DFT results

Within PBE+D3(BJ), CuSnO2 [P4mm] is found to have a density of 5.779 g/cm³, a mean distance to the nearest neighbour of 2.028 Å, a lattice constant a of 3.836 Å, a lattice constant c of 4.183 Å and a mean distance from the Cu site to its 4 nearest neighbours of 1.951 Å. W3MoSe8 [P-6m2, no. 187] (-1% isotropic strain within the (0001) plane) was studied in PBE+D3(BJ), where its electron effective mass equals 0.46 electron masses. CSi5 [Imm2, no. 44] (2 GPa) was studied in PBEsol, where its density of states within about 0.2 eV of the Fermi level equals 0.085 states/eV per atom. Nb2O3Se [P3m1, no. 156] (-3% isotropic strain within the (0001) plane) was studied in r2SCAN, where its density of states within about 0.2 eV of the Fermi level equals 1.066 states/eV per atom. Within r2SCAN, HfGeO4 [P-4m2, no. 115] (remark: doubtful: it includes the strain energy of another functional's geometry) is found to have a formation energy of -2.6 eV per atom. ZrTi3Si4 [Cc, no. 9] was studied in PBEsol, where its theoretical band gap equals 0.0 eV. FePtNi6 [Pmm2, no. 25] was studied in PET-OMat-S (machine-learned potential), where its volume equals 12 Å³ per atom. mixed-valence perovskite CsAuCl3 was studied in r2SCAN, where its lattice constant a equals 7.453 Å, its lattice constant c equals 10.96 Å, its density equals 4.761 g/cm³ and its mean distance to the nearest neighbour equals 2.611 Å. As measured, it has a = 7.49, c = 10.87 Å (tetragonal perovskite superlattice). In3GaSbP3 [R3m, no. 160] (-1.5% isotropic strain within the (0001) plane) was studied in HSE06, where its theoretical smallest direct gap equals 0.832 eV. MgCd3S2Se2 [Amm2, no. 38] was studied in SevenNet-0 (machine-learned potential), where its volume equals 27 Å³ per atom. Ru2IrNiAl4 [R-3m] was studied in PBE, where its volume equals 13 Å³ per atom. Sn3Sb4 [Fd-3m] (at 3 GPa) was studied in PBEsol, where its density of states within about 0.4 eV of the Fermi level equals 0.632 states/eV per atom and its enthalpy relative to the P63/m structure equals 245.8 meV/atom. ScTaCl8 [P2, no. 3] was studied in SevenNet-l3i5+D3(BJ) (machine-learned potential) (remark: without LO-TO splitting), where its highest zone-center phonon equals 406 cm⁻¹. La2Hf2O7 [Cmc2_1, no. 36] was studied in PBEsol, where its electron effective mass equals 1.16 electron masses. Fe4Co3 [R-3m, no. 166] was studied in EAM (force field), where its shear modulus (Hill average) equals 37.99 GPa, its Young's modulus (Hill average) equals 104.3 GPa, its elastic constant C11 equals 239.3 GPa, its elastic constant C12 equals 103.9 GPa, its elastic constant C13 equals 70.59 GPa and its elastic constant C33 equals 257.7 GPa. Within PBE, LaPd2As2 [I4/mmm] is found to have a formation energy of -0.9 eV per atom. rock-salt HgS (with the lattice vectors of CdS) was studied in MACE-MPA-0 (machine-learned potential), where its longitudinal speed of sound in a polycrystal equals 3.522 km/s, its transverse speed of sound in a polycrystal equals 1.557 km/s and its elastic Debye temperature equals 190.1 K. In experiments on unstrained HgS (cinnabar, P3121), the longitudinal speed of sound is 2.4 km/s and the transverse speed of sound is 1.27 km/s. In experiments on unstrained HgS (phase not stated), the Debye temperature is 152 K (calorimetric, extrapolated to 0 K). ScGaAl2N4 [P-42m, no. 111] was studied in PBEsol, where its static dielectric constant equals 10. LiLaHfTiO6 [F-43m] was studied in LDA (remark: doubtful), where its hole mass (harmonic mean over directions) equals 1.413 m_e. BaPbSn2O6 [I-42m, no. 121] (-1.5% isotropic strain within the (001) plane) was studied in PBE, where its hole mass (harmonic mean over directions) equals 1.367 m_e, its energy relative to the unstrained cell equals 5.173 meV/atom and its mean in-plane stress, positive in tension equals -3.695 GPa. Ga5AlPAs5 [Pm, no. 6] was studied in PBE, where its electron effective mass equals 0.04 electron masses. Nb2CSn MAX phase was studied in PBE, where its volume equals 16 Å³ per atom. β-Mn2V2O7 [C2/m] (+2.4% uniaxial strain along [010]) was studied in PBE, where its longest distance from V to its first shell of neighbours equals 1.806 Å and its mean transverse strain equals -0.856 %. Ga6P4SbAs [Cm, no. 8] was studied in rVV10 (remark: doubtful: it includes the strain energy of another functional's geometry), where its formation energy equals -0.3 eV per atom.